{"formula": "reaction in water in which H2SO5 oxidizes the Si–H bond of SiH2(SiH3)–H (a molecular model of silicon)", "case": "3 further explicit waters, etchant at 1 mol/L, its parts already together, one-step oxidation", "xc": "ωB97M-V/SMD//B3LYP-D4", "remark": "this method missed its lab check; probably too high, as this functional overestimates saddles with a long O-O bond", "Gibbs energy of the transition state relative to the separated reactants (Si-O forms, H-O forms, Si-H breaks, O-O breaks and H transfer, 25 °C) [kJ/mol]": 143.1}
{"formula": "Be-doped Si (Fd-3m, 3.12 at.% substitutional Be, 1.5×10²¹ cm⁻³)", "case": "periodic array of neutral dopants, at the undoped r2SCAN lattice, no spin-orbit coupling", "xc": "HSE06 on r²SCAN geometries", "remark": "this method missed its lab check", "optical effective mass of the holes [m_e]": 0.427, "unscreened plasma energy [eV]": 3.16}
{"formula": "neutral hydrolysis of the Hf–N bond of HfF3-NHHf(OH)3 (a model cluster for the oxidized hafnium nitride surface) in water", "case": "3 further explicit waters, in pure water, hydrolysis", "xc": "r²SCAN-D4/SMD//B3LYP-D4", "remark": "this method missed its lab check; the change with temperature is unreliable; the metal has fewer neighbors than in many solids, so may react far more easily than its film; the metal may hold too few waters; ωB97M-V's barriers on metals are below measured ones; forms with a further bridge, which can be much lower, were left out", "log10 of the Eyring rate per bond in s⁻¹ (80 °C, in pure water)": 4.5, "log10 of the Eyring rate per bond in s⁻¹ (160 °C, in pure water)": 6.3}
{"formula": "amorphous In-Ga oxide (In:Ga = 1:5)", "case": "In atom (with a share of the trapped electrons; neighbours O at 2.11, 2.19, 2.24 and 2.30 Å; nearest metal Ga at 2.62 Å; 3.51 Å from the defect) at an O vacancy holding one H (charge -1; as H on metal; the missing O was bonded to 3 Ga; nearest metals Ga at 1.9 Å, Ga at 2.1 Å, Ga at 2.2 Å, Ga at 3.2 Å and Ga at 3.3 Å)", "xc": "DFT (r2SCAN)", "remark": "such values missed their lab check, which had only other elements; a learned potential made the glass; metals trap two of the electrons, and in HSE06 such forms are almost never as stable as charge +1", "quadrupole coupling C_Q of ¹¹⁵In [MHz]": 342, "field-gradient asymmetry η": 0.33}